First-principles data

Q: What does DFT-LDA give for C54-TiSi2(100) surface (6.0-Å-thick slab) (remark: doubtful: it includes the strain energy of another functional's geometry)?
A: The surface energy σ is 2.50 J/m^2.

Q: What does RPBE give for the (11-20) surface of CoZnAsBr (R3m) (7.0 Å film) (remark: doubtful: it includes the strain energy of another functional's geometry)?
A: The surface energy σ is -0.01 J/m^2.

Q: What does SevenNet-l3i5 (machine-learned potential) give for L12 TiZn3(111) surface (Pm-3m) (8.9-Å-thick slab)?
A: The surface energy σ is 1.17 J/m^2.

Task: estimate the MACE-MPA-0 (machine-learned potential) result for rhombohedral TaSiC2(11-20) surface (R3m) (4.8-Å-thick slab).
Answer: surface energy σ 1.77 J/m^2

Q: What does r2SCAN meta-GGA give for alpha-Nb2C(100) surface (Pnma) (5.4-Å-thick slab)?
A: The surface energy σ is 3.24 J/m^2.

Q: What does PET-OMAD-S (machine-learned potential) give for the (11-20) surface of GeSiCSn (P3m1) (7.5 Å film)?
A: The surface energy σ is 1.00 J/m^2.

Q: What does RPBE give for the (110) surface of WGeSi (I4mm) (7.0 Å film) (remark: doubtful: it includes the strain energy of another functional's geometry)?
A: The surface energy σ is 1.80 J/m^2.

Task: estimate the GGA-PBE result for the (10-10) surface of CoTe (P63/mmc) (6.7 Å film) (remark: doubtful: it includes the strain energy of another functional's geometry).
Answer: surface energy σ 0.84 J/m^2